With TM, we obtain for Cr3Ga2 (P4/mbm) (remark: not the ground state) a net spin moment of 0.5 μ_B/atom.

Calculations on Fe3N (P6_322) (moments alternating up-down-up-down) with DFT (PBEsol) yield a net spin moment of 0.0 μ_B/atom. As measured, Fe3N (P6322) has a saturation moment per atom of 1.51 μB (average per Fe atom).